First-principles data

## HfTaNbC3 in Imm2, neutral Ta vacancy, 30-atom cell
r²SCAN results
mean outward shift of the defect site's first shell of neighbours: 0.104 Å
largest shift of a host atom: 0.141 Å

## alpha-germanium telluride in #160, point defect V_Ge^0, biaxially strained by +1% in the (0001) plane, cell of 32 atoms
PBEsol results
mean outward shift of the defect site's first shell of neighbours: 0.013 Å
largest shift of a host atom: 0.111 Å

## PtSSe in #156, point defect V_S^0 (site 4 of 4), 36-atom supercell
PBE+D3(BJ) results
mean outward shift of the defect site's first shell of neighbours: -0.015 Å
largest shift of a host atom: 0.119 Å

## 3C-gallium phosphide, point defect V_P^0, 32-atom supercell
PBE results
mean outward shift of the defect site's first shell of neighbours: -0.164 Å
largest shift of a host atom: 0.164 Å

## SnSi5C6 in #156, point defect Sn_Si^0 (site 4 of 5), 48-atom supercell
PBE results
mean outward shift of the defect site's first shell of neighbours: 0.177 Å
largest shift of a host atom: 0.212 Å

## Al3PAsSb in #8, point defect V_Sb^0, 36-atom supercell
PBEsol results
mean outward shift of the defect site's first shell of neighbours: -0.217 Å
largest shift of a host atom: 0.616 Å

## ordered In0.4Ga0.6N in #8, point defect V_N^0 (site 2 of 5), 30-atom supercell
r²SCAN results
mean outward shift of the defect site's first shell of neighbours: -0.024 Å
largest shift of a host atom: 0.294 Å

## Mg2SnSiN4 in I-4, neutral Sn vacancy, 32-atom cell
LDA results
mean outward shift of the defect site's first shell of neighbours: 0.252 Å
largest shift of a host atom: 0.252 Å

## ordered Hf0.5Zr0.5O2 in #115, point defect V_Hf^0, 24-atom supercell
PBEsol results
mean outward shift of the defect site's first shell of neighbours: 0.063 Å
largest shift of a host atom: 0.262 Å

## ordered AlAs0.5Sb0.5 in #21, point defect Sb_As^0 (site 2 of 2), 24-atom supercell
PBEsol results
mean outward shift of the defect site's first shell of neighbours: 0.136 Å
largest shift of a host atom: 0.141 Å

## Ba3ZrSn2O9 in P4/mmm, neutral Zr-on-Sn antisite, 30-atom cell
PBEsol results
mean outward shift of the defect site's first shell of neighbours: 0.012 Å
largest shift of a host atom: 0.027 Å

## beta-germanium nitride, point defect V_N^0 (site 2 of 2), 28-atom supercell
PBEsol results
mean outward shift of the defect site's first shell of neighbours: -0.095 Å
largest shift of a host atom: 0.119 Å

## Ni2Zn2SbAs in P4mm, neutral Sb vacancy, 24-atom cell
PBEsol results
mean outward shift of the defect site's first shell of neighbours: 0.040 Å
largest shift of a host atom: 0.096 Å

## SnSi3 in R3m, neutral Sn-on-Si antisite (next to 3 Si and 1 Sn), 28-atom cell
PBE results
mean outward shift of the defect site's first shell of neighbours: 0.172 Å
largest shift of a host atom: 0.174 Å

## TaNbSSe3 in P3m1, neutral Se vacancy (site 1 of 6), 36-atom cell
PBE+D3(BJ) results
mean outward shift of the defect site's first shell of neighbours: 0.222 Å
largest shift of a host atom: 0.653 Å

## In2AlSb3 in #156, point defect In_Al^0, 24-atom supercell
LDA results
mean outward shift of the defect site's first shell of neighbours: 0.105 Å
largest shift of a host atom: 0.134 Å

## ordered Ga0.5Al0.5Bi in #156, point defect Bi_Ga^0, 36-atom supercell
PBEsol results
mean outward shift of the defect site's first shell of neighbours: 0.307 Å
largest shift of a host atom: 0.318 Å

## ordered Mg0.25Zn0.75O in #156, point defect V_Zn^0 (site 4 of 6), 48-atom supercell
PBEsol results
mean outward shift of the defect site's first shell of neighbours: 0.238 Å
largest shift of a host atom: 0.242 Å

## ordered Hf0.4Zr0.6N in #12, point defect V_Hf^0, 30-atom supercell
PBE results
mean outward shift of the defect site's first shell of neighbours: 0.102 Å
largest shift of a host atom: 0.104 Å

## SrHfCu2Sb4 in #99, point defect V_Sr^0, 32-atom supercell
PBE results
mean outward shift of the defect site's first shell of neighbours: -0.015 Å
largest shift of a host atom: 0.086 Å

## ordered In0.5Ga0.5Se in #187, point defect V_In^0, 32-atom supercell
PBE+D3(BJ) results
mean outward shift of the defect site's first shell of neighbours: -0.781 Å
largest shift of a host atom: 1.343 Å

## ordered Mg0.5Zn0.5O in #156, point defect V_Mg^0 (site 1 of 3), 36-atom supercell
PBEsol results
mean outward shift of the defect site's first shell of neighbours: 0.321 Å
largest shift of a host atom: 0.354 Å

## LaPd5 in #191, point defect V_La^0, 36-atom supercell
PBE results
mean outward shift of the defect site's first shell of neighbours: -0.023 Å
largest shift of a host atom: 0.132 Å

## Sc2ZrAs2Se2 in Pmmm, neutral Se-on-As antisite (4-fold site), 28-atom cell
LDA results
mean outward shift of the defect site's first shell of neighbours: 0.015 Å
largest shift of a host atom: 0.029 Å

## SbTe2 in #164, point defect V_Sb^0, 27-atom supercell
PBEsol results
mean outward shift of the defect site's first shell of neighbours: -0.034 Å
largest shift of a host atom: 0.050 Å

## HfTi2 in P-3m1, neutral Ti vacancy (next to 12 Ti), 24-atom cell
PBEsol results
mean outward shift of the defect site's first shell of neighbours: -0.037 Å
largest shift of a host atom: 0.140 Å

## TiSnSe4 in #164, point defect V_Ti^0, 24-atom supercell
PBE+D3(BJ) results
mean outward shift of the defect site's first shell of neighbours: -0.094 Å
largest shift of a host atom: 0.653 Å

## aktashite (Cu6Hg3As4S12), point defect As_S^0 (site 4 of 4), 25-atom supercell
PBE results
mean outward shift of the defect site's first shell of neighbours: 0.033 Å
largest shift of a host atom: 0.213 Å

## ordered RuGe0.25Si0.75 in #146, point defect V_Ge^0, 32-atom supercell
PBEsol results
mean outward shift of the defect site's first shell of neighbours: -0.064 Å
largest shift of a host atom: 0.130 Å

## thenardite (sodium sulphate), point defect V_Na^0, 42-atom supercell
r²SCAN results
mean outward shift of the defect site's first shell of neighbours: 0.171 Å
largest shift of a host atom: 0.351 Å

## ordered Sn0.0625Ge0.0625Si0.875 in #115, point defect V_Si^0 (site 1 of 4), 32-atom supercell
r²SCAN results
mean outward shift of the defect site's first shell of neighbours: -0.075 Å
largest shift of a host atom: 0.336 Å

## rutile cobalt fluoride, point defect V_Co^0, 24-atom supercell
PBEsol results
mean outward shift of the defect site's first shell of neighbours: 0.186 Å
largest shift of a host atom: 0.243 Å